DFT results

hybrid DFT (HSE06) predicts that Li<sub>2</sub>BaSiSTeSe<sub>2</sub> (space group Cm, monoclinic) has a calculated min. direct gap of 2.515 eV.

hybrid DFT (HSE06) gives Rb<sub>3</sub>NbSeTe<sub>3</sub> (space group R3m, rhombohedral) a calculated min. direct gap of 1.962 eV and a directional harmonic mean hole mass ⟨1/m<sub>h</sub>*⟩⁻¹ of 0.898 mₑ.

hybrid DFT (HSE06) predicts that Zn<sub>4</sub>Te<sub>3</sub>S (space group Amm2, orthorhombic) has a calculated min. direct gap of 1.571 eV.

DFT (PBEsol) gives KLiZnO<sub>2</sub> (space group C2/m, monoclinic) (uniaxial ε_[001] = +3.6%, ε<sub>⊥</sub> = 0) a calculated min. direct gap of 2.198 eV.

HSE06+D3 gives C6H8N8O8 (space group C2/m) (at 3 GPa) a calculated min. direct gap of 1.959 eV and a directional harmonic mean hole mass ⟨1/m<sub>h</sub>*⟩⁻¹ of 1.052 mₑ.

MN12-SX predicts that K<sub>2</sub>CdZnF<sub>6</sub> (space group Fm-3m, cubic) has a calculated min. direct gap of 5.364 eV.

M11 predicts that C<sub>10</sub>H<sub>10</sub>Cl<sub>2</sub>ZnN<sub>6</sub>O<sub>2</sub> (space group P-1, triclinic) has a calculated min. direct gap of 8.876 eV.

hybrid DFT (HSE06) gives 3R-WS<sub>2</sub> a calculated min. direct gap of 2.322 eV. As measured, it has a smallest direct gap of 2.06 eV (3R, 77 K, A exciton transition energy, exciton binding not added).

revPBE0 predicts that Ir<sub>4</sub>Sb<sub>4</sub>TeS<sub>3</sub> (space group R3, rhombohedral) (lattice fixed to that of Ir<sub>4</sub>Bi<sub>4</sub>TeS<sub>3</sub>) has a calculated min. direct gap of 2.620 eV and a median energy of optical transitions of 4.896 eV.

DFT (r2SCAN) gives ramsdellite TiO<sub>2</sub> (space group Pnma, orthorhombic) (uniaxial ε_[001] = +2.4%, ε<sub>⊥</sub> = 0) a calculated min. direct gap of 3.049 eV. When unstrained TiO2 (anatase, I41/amd) is measured, the smallest direct gap is 3.5 eV.

WC predicts that RbSbTe2 (space group R3m) has a calculated min. direct gap of 1.187 eV.

hybrid DFT (HSE06) predicts that NbNO5 (space group P4/nmm) has a calculated min. direct gap of 4.272 eV.

DD-r2SCANH gives C<sub>10</sub>H<sub>12</sub>N<sub>2</sub>S<sub>4</sub> (space group P-1, triclinic) a calculated min. direct gap of 5.219 eV.

TM gives scheelite-type YVO<sub>4</sub> (uniaxially strained by -4.5% along [001]) a calculated min. direct gap of 3.036 eV. Measurements on unstrained YVO4 (I41/amd) find a band gap of 3.5 eV.

hybrid DFT (HSE06) predicts that YIn<sub>3</sub>Ge<sub>4</sub>O<sub>14</sub> (space group R-3m, rhombohedral) has a calculated min. direct gap of 3.568 eV.

hybrid DFT (HSE06) gives BiAlF6 (space group R-3) a calculated min. direct gap of 7.090 eV and a median energy of optical transitions of 11.10 eV.